Computed values

## MgTi4Pt5 [P4/mmm]
r2SCAN results
cell volume per atom: 15.4 Å³ per atom

## Ru₂CrGa [P4/mmm]
r2SCAN results
cell volume per atom: 13.2 Å³ per atom

## K₃Sr₂PdO₆ [C2/m]
r2SCAN results
cell volume per atom: 16.1 Å³ per atom

## Ti₄Sb₃ [I4̄3d]
r2SCAN results
cell volume per atom: 19.6 Å³ per atom

## C₁₈H₂₈N₂O₂ [P1̄]
r2SCAN+rVV10 results
cell volume per atom: 7.8 Å³ per atom

## ScNiP₂ [P4/nmm]
r2SCAN results
cell volume per atom: 14.6 Å³ per atom

## NaEuAs2O7 [C2]
r2SCAN results
cell volume per atom: 14.9 Å³ per atom

## TiTa2 [P42/mnm]
r2SCAN results
cell volume per atom: 17.7 Å³ per atom

## Mg3AlSb3 [Pnma]
r2SCAN results
cell volume per atom: 25.0 Å³ per atom

## Ca4PdZn3 [Pmm2]
r2SCAN results
cell volume per atom: 25.4 Å³ per atom

## Cs₂TcO₄ [Pnma]
r2SCAN results
cell volume per atom: 22.8 Å³ per atom

## TlPbPrBr₆ [P3̄1c]
r2SCAN+rVV10 results
cell volume per atom: 38.3 Å³ per atom

## LaBi3Ti3O12 [Pc]
r2SCAN results
cell volume per atom: 12.8 Å³ per atom

## MoNiPt₆ [C2/m]
r2SCAN results
cell volume per atom: 14.8 Å³ per atom

## ScFe₂Pd₈ [C2/m]
r2SCAN results
cell volume per atom: 14.9 Å³ per atom

## Ni₅Si [C2/m]
r2SCAN results
cell volume per atom: 10.4 Å³ per atom